F_i near the a-Al<sub>2</sub>O<sub>3</sub>/a-InGaZnO<sub>4</sub> interface, 0.2 Å into the amorphous Al2O3 from interface 1, bonded to 2 Al at charge +1, bonded to 3 Al at charge -1
functional: HSE06
remark: one site in one model; the defect moves or rebonds away from this site
total spin moment in charge state +1: 0.00 μ_B
closest-neighbor bond length of the F atom, to Al, charge state +1: 1.742 Å
q<sub>IAO</sub>(F), charge state +1: -0.48 e